First-principles data

crystal & space group & case & theory & remark & result & lab value \\
\hline
Mn2VP2O9 & I4cm & - & r2SCAN & - & maximum spin magnetic moment on a single atom 4.550 μ_B & - \\
cubic FePd & Pm$\bar{3}$m & - & PBEsol & not the ground state & maximum spin magnetic moment on a single atom 3.004 μ_B & FePd (P4/mmm): ordered moment 2.9 μB (for Fe, neutron diffraction) \\
MnZn & Pm-3m & - & HSE06 & - & maximum spin magnetic moment on a single atom 3.960 μ_B & Mn0.50Zn0.50 (alloy, β1, CsCl type, Pm-3m): ordered moment 3.4 μB (for Mn, canted, total Mn moment, neutron diffraction) \\
cubic Zn$_6$Eu$_{12}$Ge & Im$\bar{3}$ & - & PBE+U & - & maximum spin magnetic moment on a single atom 6.830 μ_B & - \\
orthorhombic GaEuLi$_2$F$_7$ & Imma & - & PBE+U & - & maximum spin magnetic moment on a single atom 6.740 μ_B & - \\
monoclinic CrBaNO$_5$ & Cm & - & r2SCAN & - & maximum spin magnetic moment on a single atom 2.930 μ_B & - \\
monoclinic GaCoBa$_2$F$_9$ & P2$_1$ & - & PBE+U & - & maximum spin magnetic moment on a single atom 2.780 μ_B & - \\
monoclinic Mn$_2$CaSi$_4$O$_{12}$ & C2 & - & HSE03 & doubtful: differences from other cells or methods may come from unequal k-meshes, smearings or other settings & maximum spin magnetic moment on a single atom 3.330 μ_B & - \\
GeMn2O4 & Fd-3m & - & AM05 & not the ground state & maximum spin magnetic moment on a single atom 4.455 μ_B & - \\
orthorhombic Al$_2$Co$_3$GeO$_8$ & Imm2 & - & r2SCAN & - & maximum spin magnetic moment on a single atom 2.436 μ_B & - \\
rhombohedral Ni$_6$Co$_8$Nb$_3$Ca$_2$ & R$\bar{3}$m & - & PBE & - & maximum spin magnetic moment on a single atom 1.260 μ_B & - \\
tetragonal gadolinium oxybromide (GdOBr) & P4/nmm & -3% (001) biaxial strain & RPBE+D3(BJ) & - & maximum spin magnetic moment on a single atom 6.983 μ_B & - \\
KFe3F10 & Pma2 & - & r2SCAN & - & maximum spin magnetic moment on a single atom 4.270 μ_B & - \\
monoclinic CoFeB$_2$ & P2$_1$/m & +1.2% (010) biaxial strain & PBEsol & - & maximum spin magnetic moment on a single atom 0.904 μ_B; strain energy per atom 2.769 meV atom⁻¹; average in-plane normal stress (+ tensile, − compressive) 4.744 GPa & - \\
rhombohedral FeNa$_5$F$_8$ & R$\bar{3}$m & - & r2SCAN & - & maximum spin magnetic moment on a single atom 4.290 μ_B & - \\
hexagonal Mn$_2$ZrSr$_3$O$_9$ & P6$_3$/mmc & - & PBE+U & - & maximum spin magnetic moment on a single atom 2.990 μ_B & - \\
monoclinic MnTi$_3$Tl$_2$O$_9$ & C2/m & - & PBE+U & - & maximum spin magnetic moment on a single atom 3.110 μ_B & - \\
orthorhombic V$_2$RbF$_7$ & Cmmm & - & PBE+U & - & maximum spin magnetic moment on a single atom 1.910 μ_B & - \\
Rb3CrBr6 & I4/mmm & - & AM05 & - & maximum spin magnetic moment on a single atom 2.895 μ_B & - \\
Fe4N & R-3m & - & PBEsol & doubtful & maximum spin magnetic moment on a single atom 2.468 μ_B & Fe4N (γ', Pm-3m): ordered moment 2.01 μB (for Fe, Fe(II) face-centre site, neutron or hyperfine field) \\
monoclinic Al$_2$Ni$_2$MgO$_7$ & C2/c & - & r2SCAN & - & maximum spin magnetic moment on a single atom 1.890 μ_B & - \\
tetragonal BaMnPBi & I4/mmm & - & revPBE & - & maximum spin magnetic moment on a single atom 3.276 μ_B & - \\
monoclinic NiLiAs$_2$O$_7$ & P2$_1$ & - & r2SCAN & - & maximum spin magnetic moment on a single atom 1.020 μ_B & - \\
rhombohedral FeTiO$_3$ & R3m & - & vdW-DF-C09 & - & maximum spin magnetic moment on a single atom 3.337 μ_B & FeTiO3 (ilmenite, R-3): ordered moment 4 μB (for Fe) \\